First-principles data

TlCdCrCl6 in P312, (11-20) surface, 6.5 Å film
functional: HSE
mean distance to the nearest neighbour: 2.394 Å
distance between the film's outermost nuclei: 6.189 Å
shortest distance between two atoms: 2.230 Å

platinum(IV) selenide (PtSe2) in R-3m, two-dimensional crystal, 2 ML
functional: HSE06+D3
mean distance to the nearest neighbour: 2.493 Å
height between the outermost atoms: 8.453 Å
mean spacing of the layers: 5.836 Å